Computed values

HSE06 on r2SCAN geometries predicts that a Zn atom (neighbours O at 1.94, 2.01, 2.06, 2.10 and 2.22 Å; nearest metal Zn at 2.79 Å; 2.58 Å from the defect) at interstitial H (charge +1; as a hydroxyl; nearest metals Ga at 2.5 Å, Zn at 2.6 Å, Ga at 2.8 Å, Ga at 3.4 Å and Zn at 3.5 Å) in amorphous gallium-zinc oxide (5:1 Ga:Zn) (remark: such values missed their lab check; a learned potential made the glass; includes a lasting rearrangement of the glass) has a zinc-67 quadrupolar coupling C_Q of 13.8 MHz and a η$_{Q}$ of 0.66.

r²SCAN predicts that a vacancy–N defect pair (V$_{O}$–N$_{O}$) in hexagonal La$_{2}$O$_{3}$ (ground-state structure at each charge state q) (remark: not checked against measurements) has an algebraically smallest eigenvalue of P$_{ij}$, the elastic dipole tensor, in the -1 charge state with E$_{F}$ at the valence-band edge (positive if the crystal expands) of 4.6 eV, an elastic dipole tensor, middle principal component, q = -1, E$_{F}$ at VBM, positive if the defect expands the lattice of 10.2 eV and a maximum eigenvalue of the elastic dipole tensor P$_{ij}$ for q = -1 and E$_{F}$ = E$_{VBM}$ (positive = expansive) of 10.5 eV.

ωB97M-V/SMD//B3LYP-D4 predicts that F⁻-mediated aqueous Si–N bond hydrolysis in the SiF$_{3}$-N(SiH$_{3}$)$_{2}$ cluster model of SiN_x (3 additional explicit H₂O, etchant at 1 mol L⁻¹, associative reaction path) (remark: this method missed its lab check; the change with temperature is unreliable; ωB97M-V's Si-N barriers are far below those from measured etch rates) has a ΔG‡(80 °C, largest rise from reactants or any earlier minimum, incl. off-path) of 68.6 kJ mol⁻¹ and a log10 k (Eyring, per bond, k in s⁻¹, 80 °C, 1 M etchant) of 2.7.

ωB97M-V//ωB97X-D3(BJ) predicts that gaseous Pd(OH)⁻ (singlet, anion of: hydroxopalladium) has an E$_{el}$(S = 1) − E$_{el}$(S = 0) of 0.48 eV.

HSE06 + Boltzmann transport with a constant mean free path gives Cu$_{2}$LiP$_{2}$ (I4/mmm) (r2SCAN-relaxed structure) (remark: not checked against measurements) a Δρ$_{⊥}$/ρ$_{0}$ (orbital, averaged over three axes, Bλ = 100 T·nm) of 0.24 %, a Δρ$_{⊥}$/ρ$_{0}$ (orbital, averaged over three axes, Bλ = 1000 T·nm) of 9.5 %, an orbital Δρ$_{∥}$/ρ$_{0}$ averaged over three axes at Bℓ = 100 T·nm of 0.15 % and an orbital Δρ$_{∥}$/ρ$_{0}$ averaged over three axes at Bℓ = 1000 T·nm of 7.5 %.

r2SCAN+rVV10 predicts that a freestanding rutile-type SnO$_{2}$ (P42/mnm) nanosheet with (110) faces and a thickness of 5 cation layers (bare surfaces) (remark: the same calculation in HSE06 missed its lab check; the k-mesh can miss a band edge) has an ionization energy (IE) from the bulk VBM to the mean vacuum level of the two faces of 8.20 eV.

ωB97X-D3(BJ) gives gaseous MoF2⁻ (sextet, anion of: molybdenum difluoride) (remark: a ground state's spin is unsure) a ZPE correction of 0.068 eV.

r2SCAN+rVV10//rev-vdW-DF2 gives AlCl2* + NiCl2* -> AlCl3* + NiCl* on Al/Ni-terminated NiAl (110) (remark: this method puts whole depositions too far uphill) a reaction energy relative to isolated adsorbed species, without coadsorbate interactions of -0.04 eV.

ωB97X-D3(BJ) predicts that gaseous ZrCl(NH2)3⁺ (doublet, cation of: triamidochlorozirconium) has a Zr partial atomic charge (Hirshfeld) of 0.86 e, a Cl partial atomic charge (Hirshfeld) of -0.14 e, a min. Hirshfeld charge, single NH2 ligand of -0.04 e, a highest net Hirshfeld charge of any amide (NH2) ligand of 0.34 e, a Hirshfeld spin population ρ$_{spin}$(Zr) of -0.01 and a Hirshfeld spin population ρ$_{spin}$(Cl) of 0.00.

rev-vdW-DF2 predicts that Si2 adsorbed on Si-terminated CoSi2(111) has a net Bader charge of the adsorbate of 0.29 e, a change in work function due to adsorption of one adsorbate per 1.12 nm² of -0.13 eV and a highest unscaled harmonic adsorbate frequency ω$_{max}$ of 397 cm-1.

HSE06 on r2SCAN geometries predicts that Al-doped 4H-SiC (P6₃mc, 1.56% of C sites substituted, 7.6×10²⁰ cm⁻³) (periodic neutral impurity centers of 3m symmetry, hexagonal site with a first shell of 4 Si, pristine r2SCAN lattice vectors, non-SOC calculation) (remark: not checked against measurements; another form is close in energy, and other methods may prefer it) has a shift upon doping of the lowest component of the split minority-spin CBM of -0.084 eV, a spectral weight of the lowest component of the split conduction band minimum in the minority-spin channel of 29 %, a change in energy with doping of the next-to-lowest level split from the bottom of the conduction band, for minority spin of 0.028 eV and a 2nd-lowest E$_{c}$ sublevel spectral weight (minority spin) of 66 %.

r²SCAN gives Ge (Fd$\bar{3}$m) (sheared along [1$\bar{1}$0] on (110), cell otherwise free to relax) a change in volume when sheared to 1.4% strain of 0.0 %, a change in volume when sheared to 3.5% strain of 0.0 %, a change in volume when sheared to 7% strain of 0.0 %, a change in volume when sheared to 10.5% strain of -0.1 %, a change in volume when sheared to 14% strain of -0.1 % and a change in volume when sheared to 17.5% strain of -0.3 %.